| Formula | Space group | Functional | Remark | Energy of mixing from Cs2YAsSe and Cs2ScAsSe in the P-6m2 structure [meV/atom] |
|---|---|---|---|---|
| Cs6YSc2As3Se3 | P-62m, hexagonal | PW91 | doubtful: it includes the strain energy of another functional's geometry | -1.969 |